Computed values

| formula | symmetry | functional | remark | enthalpy of mixing ΔH_mix from the Immm end members Co3Ni2Si10 and Ru3Ni2Si10 [meV per atom] |
|---|---|---|---|---|
| Co2RuNi2Si10 | Imm2 | r2SCAN+rVV10 | doubtful: it includes the strain energy of another functional's geometry | 6.958 |